DFT results

rhenium (Re) (P63/mmc, hexagonal), under uniaxial tension along [10-10], all other stress components relaxed | r2SCAN (remark: in r2SCAN the structure is unstable, or nearly so, even before it's strained) | E_strain at tensile strain ε = 15% 320.1 meV/atom | E_strain at tensile strain ε = 17.5% 411.1 meV/atom | E_strain at tensile strain ε = 20% 507.0 meV/atom | E_strain at tensile strain ε = 22.5% 605.2 meV/atom | E_strain at tensile strain ε = 25% 703.8 meV/atom | E_strain at tensile strain ε = 27.5% 800.0 meV/atom
lithium niobate (LiNbO3) (R3c, rhombohedral), isotypic with LiNbO3, isotropic tensile stress state | r2SCAN (remark: past the first instability in r2SCAN) | energy change ΔE from the unstrained state at 4% average linear strain 42.7 meV/atom
tantalum disilicide (TaSi2) (P6222, hexagonal), C40-type, sheared along [-12-10] on the (0001) plane, remaining stresses relaxed to zero | r2SCAN | energy increase ΔE relative to the unsheared crystal at 20% shear strain 237.7 meV/atom | energy increase ΔE relative to the unsheared crystal at 20.5% shear strain 248.3 meV/atom | energy increase ΔE relative to the unsheared crystal at 21% shear strain 257.9 meV/atom | energy increase ΔE relative to the unsheared crystal at 21.4% shear strain 266.6 meV/atom | energy increase ΔE relative to the unsheared crystal at 21.9% shear strain 274.4 meV/atom | energy increase ΔE relative to the unsheared crystal at 22.8% shear strain 283.1 meV/atom
silica (SiO2) (P41212, tetragonal), α-cristobalite structure, tension along [110] under uniaxial stress | r2SCAN (remark: the structure may change to another form before the highest stress; past the first instability in r2SCAN) | E_strain at tensile strain ε = 37.5% 572.2 meV/atom | E_strain at tensile strain ε = 40% 667.6 meV/atom | E_strain at tensile strain ε = 42.5% 770.2 meV/atom | E_strain at tensile strain ε = 45% 879.9 meV/atom | E_strain at tensile strain ε = 47.5% 996.3 meV/atom | E_strain at tensile strain ε = 50% 1118.7 meV/atom